formula  space group  system  theory  remark  work function [eV]
V5Cr3  P4/mmm  (110) surface, 10.2 Å film  r2SCAN  -  4.86
CaScSe2  R-3m  (10-10) facet, 6.8 Å thick film  LDA  -  3.75
Y2CuGa  P4/mmm  (1 1 0) facet, 12.1 Å thick film  PBEsol  -  3.46
HfMn4P2  P42/mnm  (0 0 1) facet, 9.0 Å thick film  HSEsol  -  4.25
Co4AgSe8  F-43m  (001) surface, 5.0 Å film  PBEsol  -  4.95
FeNb2S6  -  neutral iron on the niobium site (FeNb) in a sheet, cell size N_atoms = 27  HSE06  doubtful: this k-mesh is coarse for a metal  5.81
ZrGa2Al3  -  (001) thin film, about 12 Å thick, orientation given in the ordered crystal's axes, with zinc in place of the outermost aluminum  HSE06  -  4.37
Ti4CoBi2  I4/mcm  (101) surface, 8.7 Å film  PBEsol  -  3.81